Computed values

## zero-bias junction of FE Hf0.5Zr0.5O2(001) (Pca2_1) with O-terminated RuO2(100) on both sides, 8 cation planes thick, ordered alloy, rutile RuO2 strained to fit the film, abrupt single-domain model, polarization counted from cubic fluorite, with 1/2 O added and 1/2 H added for each outermost cation at its top interface, polarized away from the top interface
r²SCAN+rVV10 results
remark: not checked against measurements; sensitive to spin; the film became distorted at an interface
out-of-plane electric field in the film (negative if it opposes the polarization): -9.4 MV/cm

## a shorted capacitor of wurtzite Al0.86B0.14N (0001) between Ir(111) electrodes, 8 cation planes thick, ordered alloy with zigzag chains of the rarer cation, fcc Ir strained to fit the film, abrupt single-domain model
r²SCAN+rVV10 results
remark: not checked against measurements
out-of-plane electric field in the film (negative if it opposes the polarization): -4.1 MV/cm

## short-circuited Pt(001)/PbTiO3(001)/Pt(001) capacitor with a tetragonal P4mm film, N = 17 cation planes, PbO-terminated, fcc Pt with the film's in-plane lattice constant, sharp-interface single-domain model, Ba on all terminal cation sites of the top interface, P oriented from the top interface toward the bottom
LDA on r²SCAN+rVV10 geometries results
remark: not checked against measurements
out-of-plane electric field in the film (negative if it opposes the polarization): -1.6 MV/cm

## short-circuited Au(001)/PbZr0.5Ti0.5O3(001)/Au(001) capacitor with a tetragonal P4mm film, 16 cation planes thick, ending in (Zr,Ti)O2 below and PbO above, ordered alloy, fcc Au strained to fit the film, abrupt single-domain model, polarized toward the top interface
RPBE on r²SCAN+rVV10 geometries results
remark: not checked against measurements; sensitive to the k-mesh
out-of-plane electric field in the film (negative if it opposes the polarization): -3.3 MV/cm

## (001)-oriented polar orthorhombic Hf0.5Zr0.5O2 (space group Pca2_1) between short-circuited (110)-oriented molybdenum electrodes, 8 cation planes thick, ordered alloy, bcc Mo strained to fit the film, abrupt single-domain model, polarization counted from cubic fluorite, with 1 O removed for each outermost cation at its top interface, polarized away from the top interface
RPBE on r²SCAN+rVV10 geometries results
remark: not checked against measurements
out-of-plane electric field in the film (negative if it opposes the polarization): 1.7 MV/cm

## a shorted capacitor of wurtzite Ga0.67Sc0.33N (0001) between CoAl(110) electrodes, 8 cation planes thick, ordered alloy with zigzag chains of the rarer cation, CsCl-type CoAl strained to fit the film, abrupt single-domain model
PBEsol on r²SCAN+rVV10 geometries results
remark: not checked against measurements; the electrode is strained by up to 6.6%
out-of-plane electric field in the film (negative if it opposes the polarization): 3.8 MV/cm

## zero-bias junction of w-ZnO(0001) with Ti-terminated TiC(111) on both sides, film with 8 cation planes, rocksalt TiC coherently strained to it, no domain walls
LDA on r²SCAN+rVV10 geometries results
remark: not checked against measurements; the electrode is strained by up to 5.7%; an interface reacted; sensitive to the k-mesh; a band edge is near the Fermi level in r2SCAN+rVV10, so carriers may spill into the film
out-of-plane electric field in the film (negative if it opposes the polarization): 7.8 MV/cm

## wurtzite Al0.86B0.14N(0001) thin-film capacitor with its top and bottom Pt(111) electrodes shorted together, 8 cation layers thick, ordered alloy with minority cations in zigzag chains, fcc Pt strained to match the film, abrupt interfaces, single domain
TASK on r²SCAN+rVV10 geometries results
remark: not checked against measurements; an electrode reconstructed
out-of-plane electric field in the film (negative if it opposes the polarization): -0.2 MV/cm

## wurtzite Al0.67Sc0.33N(0001) thin-film capacitor with its top and bottom W(110) electrodes shorted together, 8 cation planes thick, ordered alloy with zigzag chains of the rarer cation, bcc W strained to fit the film, abrupt single-domain model, with 1 N added for each outermost cation at its top interface, polarized away from the top interface
PBEsol on r²SCAN+rVV10 geometries results
remark: not checked against measurements; an electrode reconstructed
out-of-plane electric field in the film (negative if it opposes the polarization): -5.6 MV/cm